Simulation summary

Calculations on SiH2/CoSi2(111), clean surface, Si-Co-Si trilayer termination (undissociated, 0.91 molecules/nm²) with vdW-DF2 yield a min. d(Si–Co), adsorbate Si to surface Co of 2.33 angstrom.
Calculations on a Zn atom (bonded to 4 O at 1.96 to 2.13 Å) in In-Ga-Zn oxide (amorphous, 5:1:3 metal atomic ratio) (defect-free, melt-quenched sample 1) with r²SCAN (remark: such values missed their lab check; a learned potential made the glass; the sign means little, as η is near 1) yield a C_Q(⁶⁷Zn) of 15.6 MHz and an EFG asymmetry parameter η of 0.91.
Calculations on BF3 adsorbate on a substrate-free MoS2 monolayer (undissociated, 0.72 molecules/nm²) with HSE06-D3//r²SCAN+rVV10 (remark: not checked against measurements) yield an E_ads (negative for stable adsorption) of -0.26 eV.
With ωB97X-D3(BJ), we obtain for gaseous InF3(thf) (name: trifluoro(tetrahydrofuran)indium) a maximum F-In-O angle of 105 deg.
Calculations on a two-atom system of uncharged K and Rb in free space (lowest state found, E_int/V_nn, with V_nn the nuclear repulsion energy) with scalar-relativistic r²SCAN (remark: not checked against measurements) yield a φ(r = 1.2 Å) of 0.00844, a φ(r = 1.3 Å) of 0.00660, a φ(r = 1.4 Å) of 0.00514, a φ(r = 1.5 Å) of 0.00401, a φ(r = 1.6 Å) of 0.00312 and a φ(r = 1.8 Å) of 0.00187.
With CCSD(T)//ωB97X-D3(BJ), we obtain for the gas-phase ion-pair formation e⁻ + OH → O⁻ + H⁺ + e⁻ (remark: not checked against measurements) a 0 K thermochemical limit for the reaction of 16.55 eV.
With LAK on r²SCAN geometries, we obtain for an O atom (bonded to 4 Ga; 3.00 Å from the defect) at an O vacancy holding two H (charge 0; as two H on metals; the missing O was bonded to 3 Ga; nearest metals Ga at 1.7 Å, Ga at 1.9 Å, Ga at 2.1 Å, Ga at 2.9 Å and Ga at 3.2 Å) in a-Ga2O3 (remark: such values missed their lab check; a learned potential made the glass; the sign means little, as η is near 1) a ¹⁷O quadrupole coupling constant (C_Q) of 2.17 MHz.
Calculations on the reaction Cl(surface) + HF(g) → F(surface) + HCl(g) on Si0.5Ge0.5(100)(2×1) with one Cl per dimer atom, after Cl-to-F exchange of 0.8 Cl/nm² (lateral cell area of 1.23 nm²) with RPA@PBEsol//r²SCAN+rVV10 (remark: r2SCAN+rVV10 missed its lab check on metals; one random arrangement of the alloy) yield a mean energy of reaction for building up this coverage from zero of -0.14 eV.
With GGA-PBEsol, we obtain for La/Ta co-doped tetragonal HfO2 (P42/nmc) with 3.12% La and 3.12% Ta on the cation sites (0 GPa, Hf30LaTaO64 quasirandom supercell, single configuration) (remark: the same calculation in r2SCAN+rVV10 missed its lab check; the tetragonal cell is distorted, and is tetragonal only on average; functionals disagree widely) a mean static relative permittivity at constant strain of 48.9, a smallest principal component of the clamped static dielectric tensor of 21.0, a middle eigenvalue of the static dielectric tensor at fixed strain of 53.5 and a maximum principal value of the clamped static dielectric tensor (constant strain) of 72.3.
Calculations on a phosphorus-on-oxygen substitution (P_O) in baddeleyite-type hafnium dioxide (net defect charge +5, phosphorus displaced on relaxation to a quasi-interstitial position by the empty threefold oxygen site) with GGA-PBEsol yield a d(P–Hf) for the 3rd closest Hf neighboring P or its starting site of 2.81 angstrom, a longitudinal spring constant between phosphorus and its 3rd nearest hafnium atom among the neighbors of its relaxed and initial positions of 5.8 eV/Å², a phosphorus–oxygen separation for the 5th closest O in the combined coordination environment of P and its unrelaxed site of 3.04 angstrom and a k_stretch(P–O) for the 5th closest O to P among those adjacent to it or to its initial site of 0.0 eV/Å².
Calculations on the reaction Si-H + H2S → Si-SH + H2 of one molecule with one Si-H bond in hydrogenated amorphous silicon nitride (SiN:H) with 20% H (modelled as Si44N62H26) (at one 1.48 Å bond picked for a low product, with the attacked Si bonded to 1 H and 3 N, and the leaving H to 1 Si) with PBE0-D3(BJ) on r²SCAN+rVV10 geometries (remark: the same calculation in r2SCAN+rVV10 missed its lab check on reaction energies; the glass is a bond-switching model) yield an E_products − E_reactants (free molecule and empty glass as reactants, byproduct removed to the gas phase) of -0.98 eV.
Calculations on a capacitor at V = 0 (film: wurtzite Al0.67Sc0.33N (0001), both electrodes: TiC (111) with Ti termination) (monodomain ordered-alloy ferroelectric (zigzag minority-cation chains) 8 cation layers thick, B1 TiC constrained to its in-plane lattice, abrupt interfaces) with r²SCAN+rVV10 (remark: this method missed its lab check; the electrode is strained by up to 7.1%; a band edge is near the Fermi level in r2SCAN+rVV10, so carriers may spill into the film; includes any change in the interface's bonding) yield a Φ_n(P away from electrode) − Φ_n(P toward electrode) of 0.46 eV, an n-type SBH difference between polarization states (away from minus toward the electrode, scaled to large film thickness) of 0.47 eV and an effective screening length λ of 0.020 angstrom.